Q: What does r²SCAN+rVV10 give for monoclinic ZrO$_{2}$ of space group P21/c doped with Y at a 3.12% cation-site fraction and Cl at a 1.56% anion-site fraction (fully relaxed, single Zr$_{31}$YO$_{63}$Cl SQS)?
A: The average QTAIM atomic charge of Y is 2.23 e, the average QTAIM atomic charge of Zr is 2.68 e, the average QTAIM atomic charge of O is -1.34 e and the average QTAIM atomic charge of Cl is -0.71 e.

Q: What does r²SCAN+rVV10 give for non-polar orthorhombic (Pbcn) HfO2 with Y on 6.25% of the cation sites and V on 6.25% of the cation sites (stress-free, one quasi-random Hf28Y2V2O64 cell)?
A: The average QTAIM atomic charge of Y is 2.26 e, the average QTAIM atomic charge of Hf is 2.73 e, the average QTAIM atomic charge of V is 2.38 e and the average QTAIM atomic charge of O is -1.34 e.

Q: What does r²SCAN+rVV10 give for Pca2₁ Hf$_{0.5}$Zr$_{0.5}$O$_{2}$ with Y on 9.38% and V on 9.38% of the cation sites (fully relaxed, single Hf$_{13}$Zr$_{13}$Y$_{3}$V$_{3}$O$_{64}$ SQS) (remark: the polar phase is strongly distorted)?
A: The average QTAIM atomic charge of Y is 2.25 e, the average QTAIM atomic charge of Hf is 2.73 e, the average QTAIM atomic charge of Zr is 2.69 e, the average QTAIM atomic charge of V is 2.36 e and the average QTAIM atomic charge of O is -1.32 e.